Calculated properties

Crystal; Symmetry; Method; Result
Au2CdSnTe4; I-42m; LDA; volume 32 Å³ per atom
Mg4CuAg2; R-3m, no. 166; PBEsol; resistivity at 300 K 7 μΩ cm